Formula	Case	Theory	Remark	ΔE$_{seg}$,FS from substitutional bulk Ru, solute in as-cleaved position, negative if bound [eV]
Ru (hcp) sigma-7 (21-30)[0001] symmetric tilt boundary containing Hf	1 solute atom per 0.61 nm²	r2SCAN	not checked against measurements; the host has moments that may be an artifact	-1.27